First-principles data

1. cubic K2AgGaCl6 (Fm-3m, No. 225), (111) biaxial strain, ε = -0.5%: HSE06@PBE calculated energy band gap 2.04 eV
2. monoclinic Ga4P3As (Cm, No. 8): DFT (PBEsol) volume per atom 20.7 Å^3/atom
3. hexagonal NbP (P-6m2, No. 187): PET-OMAD-S (machine-learned potential) G_H 100.8 GPa, aggregate Young's modulus Y (VRH) 253.8 GPa, elastic modulus C11 240.2 GPa, elastic modulus C12 107.1 GPa, elastic modulus C13 144.5 GPa, elastic modulus C33 355.4 GPa
4. hexagonal Ge2Sb2Te5, [11-20] axis strained uniaxially by +2%: rev-vdW-DF2 lattice parameter a 4.285 Å, unit-cell parameter c 17.00 Å, density ρ 6.234 g/cc, mean nearest-neighbor separation 3.000 Å, shortest Te–neighbor distance in the first coordination shell 2.986 Å, d_max from Te to its first coordination shell 3.201 Å [experimental value: unstrained Ge2Sb2Te5 (hexagonal, P-3m1): a = 4.225, c = 17.239 Å; unstrained Ge2Sb2Te5 (trigonal, P-3m1): density = 6.35 g/cm³ (single crystal, X-ray density)]